[r2SCAN meta-GGA] hexagonal tantalum diboride, neutral interstitial hydrogen (H_i), under +0.75% of biaxial strain in the (0001) plane, 24-atom cell, B-rich (remark: doubtful: it includes the strain energy of another functional's geometry): energy of formation = 2.66 eV